formula	system	method	remark	core-level C 1s binding-energy shift (relative to C bonded to 3 H and N in gaseous Hf(NMe2)4) [eV]
(101) face of alpha-cristobalite SiO2 carrying 4.9 hydroxyls per square nanometre as single silanols	C atom (in C6H19GaHfN3O2; bonded to 3 H and N; one of 6 alike) of the adsorbed product of the step Ga-O-H* + Hf(NMe2)4 → Ga-O-Hf(NMe2)3* + HNMe2 (earlier: GaMe3 binds at O-H and loses Me as CH4, then H2O replaces the grafted group's Me with OH, releasing CH4 (twice)), coverage = 0.61/nm2	HSE06 ΔSCF on r2SCAN+rVV10 geometries	not checked against measurements; the product may have lower forms	0.20